1. underdense amorphous InGaZnO4 of density 4.75 g/cm³, In atom (neighbours O at 2.03, 2.10, 2.11 and 2.17 Å; nearest metal Zn at 2.95 Å; 2.18 Å from the defect) at an O vacancy (charge +1; the missing O was bonded to 3 In; nearest metals In at 2.2 Å, In at 2.3 Å, In at 3.0 Å, Zn at 3.2 Å and In at 3.7 Å): r2SCAN (remark: not checked against measurements; a learned potential made the glass; this method's Ga and In couplings were 30 to 70% too small in two measured radicals; the isotropic part lacks core polarization; this form is never the stable one in HSE06) ¹¹⁵In isotropic hyperfine coupling constant 1531 MHz, principal value of A(¹¹⁵In) with the smallest magnitude 1498 MHz, principal ¹¹⁵In hyperfine coupling constant of intermediate magnitude 1499 MHz, principal value of A(¹¹⁵In) with the largest magnitude 1597 MHz